First-principles data

compound; space group; system; theory; remark; result
SrCo2Al9 intermetallic; P6/mmm; Ni in dilute solid solution; r2SCAN; it replaces Co; "heat of solution at saturation -0.21 eV; change of volume 0.5 Å³ per solute atom"
La3Au3Bi4 intermetallic; I-43d; Te-on-Bi substitution, growth conditions giving the lowest defect formation energy; r²SCAN+rVV10 with HSE06 band edges; -; "formation energy with Fermi level at valence band top (charge +1) 0.07 eV; formation energy with Fermi level at valence band top (charge 0) 0.83 eV"
Ca3Ag3Al intermetallic; C2/m; (001) slab, top layer CaAg, then Ca; r2SCAN; -; "outer atoms move out from slab middle (Ca) -0.13 Å; outer atoms move out from slab middle (Ag) -0.11 Å"
zinc-blende ZnS; F-43m; complex formed by an Al-on-Zn substitution and a Cl-on-S substitution; HSE06; "Al_Zn–Cl_S(+2) is lower with its parts further apart; shallow levels aren't counted"; highest stable charge 2 e